CdSiN<sub>2</sub> (space group I-42d), (110) surface, 10.1 Å thick layer / HISS+SOC (remark: doubtful: it includes the strain energy of another functional's geometry) / γ<sub>surf</sub>: 2.0 J m-2
W<sub>4</sub>Mn (space group I4/m), (100) surface, 6.9 Å thick layer / r2SCAN+rVV10 / magnetic moment: 0.6 Bohr magnetons per atom
A15 Ta3Au (space group Pm-3n), Na substituting for Ta, 1 in 24 / DFT (r2SCAN) / a-axis length: 5.212 angstrom / average bond length at the dopant site (14 nearest neighbors): 3.046 angstrom / relative change in mean atomic volume: 0.096 %
RbAgF<sub>2</sub> (space group R-3m), (10-10) surface, 7.1 Å thick layer / DFT (r2SCAN) (remark: doubtful: it includes the strain energy of another functional's geometry) / γ<sub>surf</sub>: 0.2 J m-2